Task: estimate the rev-vdW-DF2 result for the reaction 1/2 [RhCl(CO)2]2(g) + 1/6 B2H6(g) → Rh(s) + 1/3 BCl3(g) + 2 CO(g) + 1/2 H2(g) (remark: this method missed its lab check, putting depositions too far uphill).
Answer: free energy change of the reaction at 200 °C, 1 bar of each gas -0.37 eV and free energy change of the reaction at 300 °C, 1 bar of each gas -0.66 eV

Q: What does r²SCAN+rVV10//rev-vdW-DF2 give for the reaction 9/2 [Cu(Me-amd)]2(g) + 9 [Al(CH3)2Cl]2(g) → Cu9Al4(s) + 9 Al(Me-amd)Cl2(g) + 5 Al(CH3)3(g) + 21 CH3(g) (Me-amd: N,N'-dimethylacetamidinate) (remark: this method missed its lab check, putting depositions too far uphill)?
A: The free energy change of the reaction at 400 °C, 1 bar of each gas is -1.13 eV.

Task: estimate the rev-vdW-DF2 result for Ni(PF3)4(gas) + Si2Cl6(gas) + 3 H2(gas) → NiSi2(solid) + 4 PF3(gas) + 6 HCl(gas) (remark: this method missed its lab check, putting depositions too far uphill).
Answer: free energy change of the reaction at 300 °C, 1 bar of each gas 0.42 eV and free energy change of the reaction at 400 °C, 1 bar of each gas -0.34 eV